DFT results

Formula, Case, Theory, Remark, Result
Si30C10O55H30 model of organosilicate glass (SiCOH) with a methyl-to-silicon ratio of 1:3, "one CH4 molecule, at one cell's bottleneck, centred 1.69 Å from the nearest atom of the undisturbed glass, closest contact H to H 1.99 Å, at the transition state", r2SCAN+rVV10, the glass is a bond-switching model; a lower path may be missing, Bader charge q_mol of the molecule 0.00 e; maximum bond length in the molecule 1.092 Å; largest atomic displacement u_max (glass atoms only) 1.63 Å; deformation energy of the glass 0.51 eV
a-SiO2, "one NO molecule, at one cell's lowest site, centred 2.97 Å from the nearest atom of the undisturbed glass, closest contact N to O 2.87 Å, at rest", r2SCAN+rVV10, a learned potential made the glass; the search can miss sites where the gas takes an electron or reacts, Bader charge q_mol of the molecule -0.01 e; integrated spin density on the molecule divided by the free-molecule value 0.99; bond length of the molecule 1.166 Å; largest atomic displacement u_max (glass atoms only) 0.14 Å; deformation energy of the glass 0.01 eV